Calculated properties

Ag2ZnSnS4 [I-42m] was studied in r2SCAN, where its u_rms,∥c(Ag, 298 K) equals 0.148 Å, its u_rms,⊥c(Ag, 298 K) equals 0.203 Å, its u_rms,∥c(Zn, 298 K) equals 0.132 Å, its u_rms,⊥c(Zn, 298 K) equals 0.121 Å, its u_rms,∥c(Sn, 298 K) equals 0.108 Å and its u_rms,⊥c(Sn, 298 K) equals 0.104 Å.

Within r2SCAN, Al2GaN3 [No. 8] (remark: signs depend on the cell's orientation) is found to have a piezoelectric charge constant (d11) of 1.7 pC/N, a piezoelectric charge constant (d12) of -1.5 pC/N, a piezoelectric charge constant (d13) of 0.1 pC/N, a piezoelectric charge constant (d15) of -4.8 pC/N, a piezoelectric charge constant (d24) of 1.6 pC/N and a piezoelectric charge constant (d26) of -2.4 pC/N.